{"compound": "tetragonal Cs3F7Si", "space_group": "P4/mbm, no. 127", "method": "DFT-r2SCAN", "formation energy [eV per atom]": -3.33}
{"compound": "GaIrO3", "space_group": "R-3", "method": "DD-RSH-CAM with spin-orbit coupling", "calculated excess of the least direct gap over the band gap by DD-RSH-CAM [eV]": 0.14}
{"compound": "monoclinic Cu2Nb2O2Rb3Te6Tl", "space_group": "P2_1, no. 4", "method": "HSEsol", "calculated least direct gap [eV]": 1.94, "calculated band gap with spin-orbit coupling [eV]": 1.83, "energy above competing phases [meV/atom]": 52}
{"compound": "cubic F10K12SiTe3", "space_group": "Im-3m, no. 229", "method": "DD-RSH-CAM", "calculated band gap by DD-RSH-CAM [eV]": 4.93}